Calculated properties

formula & space group & case & theory & remark & result \\
\hline
polar orthorhombic HfO2 & Pca2_1 & Al-F pair (AlHf–FO), in its lowest form at each charge & DD-r2SCAN & not checked against measurements & lowest principal value of the elastic dipole (positive if it expands the crystal) (charge -2, Fermi level at the valence band top) -10.4 eV; middle principal value of the elastic dipole (positive if it expands the crystal) (charge -2, Fermi level at the valence band top) -3.9 eV; highest principal value of the elastic dipole (positive if it expands the crystal) (charge -2, Fermi level at the valence band top) 4.3 eV \\
w-AlN & - & interstitial Cr atom (Cr(i)), in the lowest form on its migration path & DFT (r2SCAN) & a rival form or path lies close; the supercell may bias an open shell's anisotropy; not checked against measurements & lowest principal value of the elastic dipole (positive if it expands the crystal) (charge +3, Fermi level at the valence band top) 6.2 eV; middle principal value of the elastic dipole (positive if it expands the crystal) (charge +3, Fermi level at the valence band top) 7.4 eV; highest principal value of the elastic dipole (positive if it expands the crystal) (charge +3, Fermi level at the valence band top) 26.7 eV \\
β-Si3N4 & P63/m & O on N's site next to a vacancy of N, in the lowest form on its migration path & DFT-PBEsol & a rival form or path lies close; the pair may not be bound; not checked against measurements & lowest principal value of the elastic dipole (positive if it expands the crystal) (charge +2, Fermi level at the valence band top) -14.1 eV; middle principal value of the elastic dipole (positive if it expands the crystal) (charge +2, Fermi level at the valence band top) -4.6 eV; highest principal value of the elastic dipole (positive if it expands the crystal) (charge +2, Fermi level at the valence band top) 7.4 eV \\
diamond cubic Si & Fd-3m & interstitial Ta, in its lowest form at each charge & DD-r2SCAN & the spin is unsure & lowest principal value of the elastic dipole (positive if it expands the crystal) (charge +1, Fermi level at the valence band top) 5.4 eV; middle principal value of the elastic dipole (positive if it expands the crystal) (charge +1, Fermi level at the valence band top) 5.4 eV; highest principal value of the elastic dipole (positive if it expands the crystal) (charge +1, Fermi level at the valence band top) 5.7 eV \\
ordered Hf0.5Zr0.5O2 & Pc & oxygen–zirconium divacancy (VO–VZr), an ordered alloy, in its lowest form at each charge & HSEsol & the supercell may bias an open shell's anisotropy; not checked against measurements & lowest principal value of the elastic dipole (positive if it expands the crystal) (charge -3, Fermi level at the valence band top) 1.4 eV; middle principal value of the elastic dipole (positive if it expands the crystal) (charge -3, Fermi level at the valence band top) 12.4 eV; highest principal value of the elastic dipole (positive if it expands the crystal) (charge -3, Fermi level at the valence band top) 15.2 eV \\
BN & F-43m & interstitial C atom (C(i)), in the lowest form on its migration path & hybrid DFT (HSE06) & not checked against measurements & lowest principal value of the elastic dipole (positive if it expands the crystal) (charge +2, Fermi level at the valence band top) 13.9 eV; middle principal value of the elastic dipole (positive if it expands the crystal) (charge +2, Fermi level at the valence band top) 22.7 eV; highest principal value of the elastic dipole (positive if it expands the crystal) (charge +2, Fermi level at the valence band top) 45.3 eV \\
wurtzite GaN & - & substitutional Hg impurity at the Ga site (HgGa), in its lowest form at each charge & DFT (r2SCAN) & not checked against measurements & lowest principal value of the elastic dipole (positive if it expands the crystal) (charge 0) 8.0 eV; middle principal value of the elastic dipole (positive if it expands the crystal) (charge 0) 13.1 eV; highest principal value of the elastic dipole (positive if it expands the crystal) (charge 0) 14.5 eV \\
A-type La2O3 & - & interstitial H atom (H(i)), in the lowest form on its migration path & DFT-PBEsol & a rival form or path lies close; not checked against measurements & lowest principal value of the elastic dipole (positive if it expands the crystal) (charge +1, Fermi level at the valence band top) 1.2 eV; middle principal value of the elastic dipole (positive if it expands the crystal) (charge +1, Fermi level at the valence band top) 4.4 eV; highest principal value of the elastic dipole (positive if it expands the crystal) (charge +1, Fermi level at the valence band top) 8.7 eV \\
monoclinic ZrO2 & P2_1/c & interstitial Ca atom (Ca(i)), in the lowest form on its migration path & DFT-PBEsol & a rival form or path lies close; not checked against measurements & lowest principal value of the elastic dipole (positive if it expands the crystal) (charge +2, Fermi level at the valence band top) 7.2 eV; middle principal value of the elastic dipole (positive if it expands the crystal) (charge +2, Fermi level at the valence band top) 18.8 eV; highest principal value of the elastic dipole (positive if it expands the crystal) (charge +2, Fermi level at the valence band top) 22.3 eV \\
MnP-type NiSi & - & Ru-vacancy pair (RuNi–VNi), in the lowest form on its migration path & DFT (r2SCAN) & a rival form or path lies close; not checked against measurements & lowest principal value of the elastic dipole (positive if it expands the crystal) -2.5 eV; middle principal value of the elastic dipole (positive if it expands the crystal) 0.7 eV; highest principal value of the elastic dipole (positive if it expands the crystal) 4.1 eV \\
α-Al2O3 & - & oxygen divacancy (VO–VO), in its lowest form at each charge & DFT (r2SCAN) & the supercell may bias an open shell's anisotropy; not checked against measurements & lowest principal value of the elastic dipole (positive if it expands the crystal) (charge +1, Fermi level at the valence band top) -5.3 eV; middle principal value of the elastic dipole (positive if it expands the crystal) (charge +1, Fermi level at the valence band top) -1.9 eV; highest principal value of the elastic dipole (positive if it expands the crystal) (charge +1, Fermi level at the valence band top) 6.9 eV \\
4H-SiC & P63mc & As on Si's site next to interstitial H, in its lowest form at each charge & DFT (r2SCAN) & the pair may not be bound; not checked against measurements & lowest principal value of the elastic dipole (positive if it expands the crystal) (charge +2, Fermi level at the valence band top) 1.2 eV; middle principal value of the elastic dipole (positive if it expands the crystal) (charge +2, Fermi level at the valence band top) 6.3 eV; highest principal value of the elastic dipole (positive if it expands the crystal) (charge +2, Fermi level at the valence band top) 12.1 eV \\